Computed values

Within DFT (PBEsol), N on Ge's site next to interstitial O in diamond-cubic Ge in Fd-3m (at the measured lattice, charge +1, Cs symmetry, local vibrational mode: the highest of 5, an asymmetric Ge-O-Ge stretch) is found to have a vibrational wavenumber in the harmonic approximation using a cell with 64 sites and a single k point of 810 cm^-1. Al on Ga's site next to interstitial O in InGaZnO4 in P2/m (Ga and Zn ordered in rows, charge -2, C1 symmetry, local vibrational mode: the 2nd highest of 3 found about its light atoms) was studied in HSE06 at r2SCAN's lattice (remark: its lab check passed, but had no case like this; the structure may be metastable in r2SCAN; may lie within the host's longitudinal optical band), where its harmonic wavenumber ν̃ equals 716 cm^-1. Within rev-vdW-DF2, the band of the symmetric Si-F stretch of F bonded to Si (one mode per cell) at the reacting site before the step F* + SiF3* → SiF4 (earlier: SiF4 dissociates at its bond to F) on bare Ir(111) surface (A_cell = 1.0 nm²) (remark: such values missed their lab check in r2SCAN+rVV10) is found to have a band position (harmonic approximation) of 771 cm^-1. The band of the twist of CH2 bonded to C and N (mixed with the rock of CH3 bonded to C; wag of CH2 bonded to C and N; 6 modes per cell) at the reacting site after the step O-H* + Hf(NEt2)4 → O-Hf(NEt2)3* + HNEt2 on (101)-oriented alpha-cristobalite SiO2 with 4.9 Q3 Si-OH surface sites per nm² (A_cell = 1.6 nm²) was studied in r2SCAN+rVV10 (remark: such values missed their lab check in r2SCAN+rVV10; the product may have lower forms), where its ω_harm (intensity-weighted mean) equals 1321 cm^-1. Within r2SCAN+rVV10, the band of the bend of SiH bonded to three Si (4 modes per cell) at the reacting site after the step O-H* + O-MoO2Cl* → (O)2MoO2* + HCl (earlier: MoO2Cl2 binds at O-H and loses Cl as HCl) on OH/H-terminated Si(100)-(2×1) (one of each per dimer, all OH on the same side of the dimer row) (A_cell = 1.2 nm²) (remark: the product may have lower forms) is found to have an ω_harm (intensity-weighted mean) of 616 cm^-1 and a harmonic frequency of the deuterated isotopologue (D replacing H) of 455 cm^-1. Within DFT (PBEsol), the band of the rock of CH3 bonded to N (the 2nd highest in wavenumber of 4 such; one mode per cell) at the reacting site after the step N-H* + Hf(NMe2)4 → N-Hf(NMe2)3* + HNMe2 on a-Si3N4 surface model with NH2 and NH terminations (areal densities of 4.3 and 4.3 nm⁻², respectively) (A_cell = 1.2 nm²) (remark: such values missed their lab check in r2SCAN+rVV10; one small patch, and a learned potential made the glass; the product may have lower forms) is found to have a band position (harmonic approximation) of 1171 cm^-1. Within r2SCAN+rVV10, the band of the symmetric Ni-Mo stretch of Mo bonded to Cl, three Ni and two O (mixed with the motion of the slab's own bonds; one mode per cell) at the reacting site after the step MoO2Cl2 → MoO2Cl* + Cl* on bare Ni(111) surface (A_cell = 0.8 nm²) (remark: such values missed their lab check in r2SCAN+rVV10; the product may have lower forms) is found to have a band position (harmonic approximation) of 304 cm^-1. Within r2SCAN+rVV10, the band of the bend of OH bonded to two Al (the 4th highest in wavenumber of 4 such; one mode per cell) at the reacting site after the step O-H* + MoCl5 → O-MoCl4* + HCl on hydroxylated α-Al2O3(0001) with a bridging OH density of 15.3 nm⁻² (A_cell = 1.4 nm²) (remark: such values missed their lab check in r2SCAN+rVV10; the product may have lower forms) is found to have a band position (harmonic approximation) of 820 cm^-1 and a harmonic frequency of the deuterated isotopologue (D replacing H) of 609 cm^-1. The band of the skeletal bend at N bonded to two C and two Ga (mixed with the skeletal bend at Ga bonded to four N; rock of CH3 bonded to N; the higher in wavenumber of 2 such; one mode per cell) at the reacting site after the step Hf(NMe2)4 → Hf(NMe2)3* + NMe2* on GaN(10-10), clean surface (A_cell = 1.0 nm²) was studied in r2SCAN+rVV10 (remark: the product may have lower forms), where its band position (harmonic approximation) equals 515 cm^-1 and its harmonic frequency of the deuterated isotopologue (D replacing H) equals 437 cm^-1. Within r2SCAN+rVV10, the band of the C-C stretch of CH bonded to two C and Ru (the lower in wavenumber of 2 such; one mode per cell) at the reacting site after the step RuCp2 → Ru(C5H5)* + C5H5* on bare Cu(111) surface (A_cell = 0.9 nm²) (remark: such values missed their lab check in r2SCAN+rVV10; the product may have lower forms) is found to have a band position (harmonic approximation) of 1118 cm^-1 and a harmonic frequency of the deuterated isotopologue (D replacing H) of 1062 cm^-1. The band of the bend of OH bonded to Hf (one mode per cell) at the reacting site before the step O-H* + AlMe3 → O-AlMe2* + CH4 on hydroxylated monoclinic HfO2(-111), with 2.3 terminal OH and 2.3 bridging OH per nm² (1.3 nm² cell) was studied in r2SCAN+rVV10 (remark: such values missed their lab check in r2SCAN+rVV10), where its band position (harmonic approximation) equals 689 cm^-1. Within HSE06 at r2SCAN's lattice, a hydrogen interstitial defect neighboring a hydrogen interstitial defect (H_i–H_i) in α-tin monoxide (charge 0, C4v symmetry, local vibrational mode: the highest of 3, mainly a stretch of H-H) is found to have a harmonic wavenumber ν̃ of 4119 cm^-1. Within rev-vdW-DF2, the band of the bend of CH bonded to two C and Pt (mixed with the C-C stretch of CH bonded to two C and Pt; the 5th highest in wavenumber of 7 such; one mode per cell) at the reacting site after the step Pt(MeCp)Me3 → Pt(MeCp)Me2* + Me* on ruthenium(0001) carrying a quarter monolayer of oxygen in hcp hollows, (2×2) (A_cell = 1.0 nm²) (remark: such values missed their lab check in r2SCAN+rVV10; the product may have lower forms) is found to have a band position (harmonic approximation) of 905 cm^-1. Within r2SCAN+rVV10, the band of the twist of NH2 bonded to two Mo (one mode per cell) at the reacting site before the step NH2* → NH* + H* (earlier: NH2 is adsorbed alone) on bare Mo(110) surface (A_cell = 1.1 nm²) (remark: such values missed their lab check in r2SCAN+rVV10) is found to have a band position (harmonic approximation) of 636 cm^-1 and a harmonic frequency of the deuterated isotopologue (D replacing H) of 451 cm^-1. An oxygen substitutional on carbon neighboring a carbon-on-silicon antisite (OC–CSi) in 3C-silicon carbide (3C polytype, charge +2, C3v symmetry, local vibrational mode: the only one, 2-fold degenerate) was studied in PBEsol at r2SCAN's lattice (remark: may lie within the host's longitudinal optical band), where its harmonic wavenumber ν̃ equals 1032 cm^-1. The band of the Si-O stretch of O bonded to Si and two Y (one mode per cell) at the reacting site after the step O-H* + SiMe3(NMe2) → O-SiMe3* + HNMe2 on hydroxyl-bearing (111) face of Y2O3 (bixbyite structure) with 3.1 OH per nm² in bridging sites (A_cell = 1.9 nm²) was studied in DFT (PBEsol) (remark: such values missed their lab check in r2SCAN+rVV10; the product may have lower forms), where its band position (harmonic approximation) equals 926 cm^-1.